r²SCAN+rVV10//rev-vdW-DF2 gives Al(N(CH3)2)F2* -> AlF2* + N(CH3)2* on D023-ZrAl3(110), Al terminated (remark: the same calculation in rev-vdW-DF2 missed its lab check) an activation barrier from the adsorbed reactant of 0.93 eV and an energy of the transition state relative to the gas-phase reactant of -1.99 eV.
RPBE//rev-vdW-DF2 gives the reaction CH3OH* → CH3* + OH* on Rh(111) precovered with 1.3 acac per nm² (1.57 nm² cell, acac: acetylacetonate) (remark: the clean surface's cell may differ in width) an energy of the transition state less that on the clean surface, both relative to the gas of 0.05 eV.
r²SCAN+rVV10 gives a freestanding (101)-oriented tetragonal ZrO2 (P42/nmc) thin film with a thickness of 6 cation layers (indexed on a 3.6 × 3.6 × 5.2 Å cell, bare, doped with 1 Nb for Zr and 1 N for O per 45 Å² cell, dopants in the middle layers) (remark: not checked against measurements) a mean change on doping in the bond vectors of cation layer 1 (counted from the surface, mean of both faces) of 0.05 Å, a mean change on doping in the bond vectors of cation layer 2 (counted from the surface, mean of both faces) of 0.06 Å and a mean change on doping in the bond vectors of cation layer 3 (counted from the surface, mean of both faces) of 0.12 Å.
r²SCAN predicts that a Ti–Sr defect pair (Ti_Hf–Sr_Hf) in polar orthorhombic HfO2 (Pca21) (ground-state structure at each charge state q) (remark: the pair may not be bound; not checked against measurements) has a relaxation volume (charge -4, Fermi level at the valence band top) of 19.7 Å³ and a relaxation volume (charge -4, Fermi level at the conduction band bottom) of 12.6 Å³.
r²SCAN gives Ge on Al's site next to Sc on Al's site in wurtzite AlN (P63mc) (charge +1, atom: N with 1 Ge at 1.85 Å, 2 Al at 1.89 to 1.91 Å and 1 Sc at 2.08 Å, 1.8 Å from the defect) a Bader charge of N (ground state) of -2.02 e and a change in the Bader charge of N (from the perfect crystal) of 0.39 e.
r²SCAN gives an In atom (bonded to 5 O; to 6 O without the defect; 2.92 Å from the defect) at an O vacancy (charge +2; the missing O was bonded to 1 In and 2 Ga; nearest metals Ga at 1.9 Å, In at 2.0 Å, Ga at 2.2 Å, In at 2.9 Å and Ga at 3.6 Å) in amorphous 2:3:1 indium-gallium-zinc oxide (remark: such values missed their lab check, which had only other elements; a learned potential made the glass; includes a lasting rearrangement of the glass) a quadrupole coupling C_Q of ¹¹⁵In of -91 MHz and a field-gradient asymmetry η of 0.83.
LAK on r²SCAN geometries gives a Ga atom (neighbours O at 1.85, 1.86, 1.90 and 1.92 Å; nearest metal Ga at 2.87 Å; 1.82 Å from the defect) at an O vacancy (charge +2; the missing O was bonded to 2 Ga and 1 Zn; nearest metals Ga at 1.8 Å, Zn at 2.3 Å, Ga at 2.4 Å, Ga at 3.1 Å and Ga at 3.1 Å) in amorphous oxide of Ga and Zn in the atomic ratio 2:1 (remark: such values missed their lab check; a learned potential made the glass) a quadrupole coupling C_Q of ⁷¹Ga of 33.6 MHz and a field-gradient asymmetry η of 0.13.
r²SCAN gives cubic CdS (F-43m) (under uniaxial tension along [100], all other stress components relaxed) (remark: past the first instability in r2SCAN) a distance between the Cd-S neighbours that the load stretches most (at 55% tensile strain) of 2.890 Å and a distance between the Cd-S neighbours that the load stretches most (at 57.5% tensile strain) of 2.890 Å.